DFT results

r²SCAN on r²SCAN+rVV10 geometries run on bare GaAs(110), F atom (bonded to 2 Ga of the surface) of reacted SF6 (split into F3S (with no bond to the surface) and 3 × F (on Ga)), coverage 0.74 per nm² (remark: other products may be lower) finished: ground-state Bader charge of F = -0.80 e, QTAIM charge of F in the presence of the core hole, including the hole's charge = -0.07 e, extra electrons in the adsorbate's Bader volumes with the core hole relative to the ground state (overestimate of charge transfer) = 0.25